PET-OMat-S (machine-learned potential) predicts that cubic CsPbCl3 (+1.6% biaxial strain in the (111) plane) has a total energy per atom referenced to zero strain of 1.387 meV/atom and an average in-plane normal stress (+ tensile, − compressive) of 0.370 GPa.

SevenNet-0 (machine-learned potential) predicts that CoNb3S6 (No. 182) (+3% biaxial strain in the (0001) plane) has a total energy per atom referenced to zero strain of 20.71 meV/atom and an average in-plane normal stress (+ tensile, − compressive) of 6.305 GPa.

MACE-MPA-0+D3(BJ) (machine-learned potential) predicts that HfPtS4 (No. 10) (-1% uniaxial strain along [100]) has a total energy per atom referenced to zero strain of 0.308 meV/atom and a stress along the uniaxial loading direction (positive for tension) of -0.492 GPa.

GFN1-xTB (tight binding) gives Ti2CN (No. 156) (-2.4% uniaxial strain along [0001]) a total energy per atom referenced to zero strain of 5.387 meV/atom and a stress along the uniaxial loading direction (positive for tension) of -7.904 GPa.

PET-OMAD-S+D3(BJ) (machine-learned potential) gives W4S3Se4Te (No. 8) (+0.8% uniaxial strain along [010]) a total energy per atom referenced to zero strain of 0.689 meV/atom and a stress along the uniaxial loading direction (positive for tension) of 1.529 GPa.

Stillinger-Weber (force field) predicts that CdZnSeTe (Pm) (+2% biaxial strain in the (001) plane) has a total energy per atom referenced to zero strain of 6.667 meV/atom and an average in-plane normal stress (+ tensile, − compressive) of 1.891 GPa.

GFN1-xTB (tight binding) predicts that a 2D form of WMoS2Se2 (+3.2% biaxial strain in its plane) has a total energy per atom referenced to zero strain of 21.52 meV/atom and an average in-plane stress (tensile positive) of 3.272 N/m.

WC predicts that PtNiSi2 (No. 26) (+2% uniaxial strain along [010]) (remark: doubtful: it includes the strain energy of another functional's geometry) has a total energy per atom referenced to zero strain of 5.476 meV/atom.

DFT (PBE) gives a 2D form of MoTe2 (+4.8% uniaxial strain along a shortest lattice vector, other dimensions held) a total energy per atom referenced to zero strain of 19.87 meV/atom and a uniaxial stress (tension positive) of 3.304 N/m.

PET-OMat-S+D3(BJ) (machine-learned potential) gives t-Te (-2.4% biaxial strain in the (0001) plane, other dimensions held) a total energy per atom referenced to zero strain of 8.347 meV/atom and an average in-plane normal stress (+ tensile, − compressive) of -1.810 GPa.

GFN1-xTB (tight binding) gives Ti2NbVN4 (No. 47) (-2% biaxial strain in the (001) plane) a total energy per atom referenced to zero strain of 9.859 meV/atom and an average in-plane normal stress (+ tensile, − compressive) of -9.326 GPa.

PET-OMat-S (machine-learned potential) predicts that InGaAl2O6 (Cm) (+1.5% biaxial strain in the (010) plane) has a total energy per atom referenced to zero strain of 4.945 meV/atom and an average in-plane normal stress (+ tensile, − compressive) of 4.637 GPa.

rev-vdW-DF2 predicts that GeBi4Te7 (No. 164) (+3% biaxial strain in the (0001) plane) has a total energy per atom referenced to zero strain of 11.19 meV/atom and an average in-plane normal stress (+ tensile, − compressive) of 1.758 GPa.

PET-OMat-S (machine-learned potential) predicts that MnFeNi6 (P4/mmm) (-2.4% biaxial strain in the (001) plane) has a total energy per atom referenced to zero strain of 10.18 meV/atom and an average in-plane normal stress (+ tensile, − compressive) of -6.473 GPa.

GFN1-xTB (tight binding) gives ordered Sn0.4Si0.6 (No. 44) (+1% biaxial strain in the (100) plane, other dimensions held) a total energy per atom referenced to zero strain of 2.747 meV/atom and an average in-plane normal stress (+ tensile, − compressive) of 1.633 GPa.

PET-OMat-S (machine-learned potential) gives Al2In2BiAs2Sb (No. 25) (-3% uniaxial strain along [010], other dimensions held) a total energy per atom referenced to zero strain of 7.354 meV/atom and a stress along the uniaxial loading direction (positive for tension) of -2.583 GPa.